DFT results

We ran B3LYP-D4/C-PCM on the first transition state in the aqueous cleavage of the Si-Si bond of SiH3-SiH3 (a cluster model of silicon) by OH⁻ (1 further explicit water, etchant at 1 mol/L, associative path; at this point: Si-O forms) and found that its Si–Si distance to the leaving group is 2.332 Å, its modulus of the imaginary frequency ω$_{i}$ is 96 cm⁻¹, its internuclear distance of the nascent Si–O bond is 2.596 Å and its angle between the incoming and leaving groups at the reaction center is 74 degrees.
When the second transition state in the aqueous cleavage of the Si-Si bond of Si(SiH3)3-SiH3 (a cluster model of silicon) by water (helped by NH3) (3 further explicit waters, etchant at 1 mol/L, associative path; at this point: Si-Si breaks) is calculated with B3LYP-D4/C-PCM, the Si–Si distance to the leaving group is 2.929 Å and the modulus of the imaginary frequency ω$_{i}$ is 70 cm⁻¹.